formula & symmetry & case & method & remark & result & measured \\
\hline
hexagonal ordered TaAs0.5P0.5 & P-6m2 & - & PBE & - & bulk modulus 187 GPa & - \\
(100) monoclinic Cr3Fe2 surface & C2/m & d_slab = 5.7 Å & MEAM (force field) & - & surface energy 2.3 J/m² & - \\
rhombohedral PdNi & R-3m & Zn_Ni, 1 of 16 replaced & SCAN & - & density of states within about 0.4 eV of the Fermi level 0.514 states/eV per atom; spin polarisation near the Fermi level -32.54 %; largest spin moment on one atom 1.034 μB & - \\
In3GaAl2N6 & Cm & - & rSCAN & doubtful: it includes the strain energy of another functional's geometry & formation energy -0.6 eV per atom & - \\
BiTeCl & P63mc & sheet, 1 layer & PBE+D3(BJ) & doubtful & electron affinity 5.0 eV & - \\
Zr3TiTe4P2 & - & sheet & PBEsol & - & work function 5.1 eV & - \\
trigonal Mg3H4O5 & P-3m1 & V_H^× (site 1 of 2), relative to the pure elements, supercell of 48 atoms & PBE+D3(BJ) & - & formation energy 2.8 eV & - \\
matlockite-type SrFI & - & two-dimensional structure, thickness of 2 layers & PBE+D3 & - & ionization potential 6.7 eV & - \\
(11-20) hexagonal cadmium selenide surface & P63/mmc & d_slab = 10.2 Å & PBE & - & ionization potential 5.6 eV & CdSe (P63mc): ionisation energy 6.65 eV \\
β-molybdenum disilicide & P6222 & Li_i^×, Mo-rich case, periodic cell with 27 atoms & WC & doubtful: it includes the strain energy of another functional's geometry & formation energy 4.9 eV & - \\
orthorhombic HfZrTiN3 & Imm2 & - & PET-OMat-S (machine-learned potential) & - & volume 11 Å³ per atom & - \\
Cu3AgO2 & R-3m & - & MACE-MPA-0 (machine-learned potential) & - & formation energy -0.4 eV per atom & - \\
monoclinic Ga7AlSb2PAs5 & Pm & - & PBE & doubtful: it includes the strain energy of another functional's geometry & energy of mixing from Ga7AlP3As5 and Ga7AlSb3As5 in the Pm structure 11.74 meV/atom & - \\
GdLaO3 & P3m1 & - & PET-OMat-S+D3(BJ) (machine-learned potential) & - & volume 15 Å³ per atom & - \\
orthorhombic ordered Hf0.5Ti0.5Si & Pmn21 & Zr_Hf, dopant: Zr, 25% & PBE+rVV10L & - & density of states within about 0.4 eV of the Fermi level 0.362 states/eV per atom & - \\
tetragonal RhNiAl2 & P4/mmm & - & PET-OMat-S (machine-learned potential) & - & lowest optical phonon at the zone centre (negative if imaginary) 146.6 cm⁻¹ & - \\
(110) tetragonal ordered Hf0.5Zr0.5C surface & P4/mmm & d_slab = 9.3 Å & PBEsol & - & mean distance to the nearest neighbour 2.269 Å; distance between the film's outermost nuclei 6.975 Å; shortest distance between two atoms 2.204 Å & - \\
(100) monoclinic ordered Mg0.8Zn0.2S surface & C2/m & d_slab = 15.9 Å & HSE06@PBE & - & calculated band gap 2.3 eV & - \\
AuAg & - & (11-20) film, about 9 Å thick ({110} on the underlying cubic axes), with Pd for the outermost Ag & PBEsol & - & work function 4.9 eV & - \\
HfZr2N3 & I4/mmm & (001) surface, 13.6 Å film & PBEsol & - & density of states within about 0.2 eV of the Fermi level 0.320 states/eV per atom & - \\
(010) orthorhombic TiVSi4 surface & Amm2 & d_slab = 6.9 Å & PBEsol & - & mean distance to the nearest neighbour 2.440 Å; distance between the film's outermost nuclei 5.567 Å; shortest distance between two atoms 2.379 Å & - \\
(100) orthorhombic NaBiSSe surface & Pmn21 & d_slab = 6.3 Å & PBE0@PBE & - & calculated smallest direct gap 2.682 eV & - \\
rhombohedral ordered InSe0.5S0.5 & R3m & two-dimensional structure, layer number N = 1 & r2SCAN+D4 & doubtful & ionization potential 6.5 eV & - \\
(11-20) hexagonal BaCuP surface & P63/mmc & d_slab = 4.2 Å & PW91 & - & ionization potential 2.4 eV & - \\